With r2SCAN+rVV10, we obtain for Cu<sub>2</sub>CTe<sub>3</sub> in Imm2 a net spin moment of 0.00 μB/atom.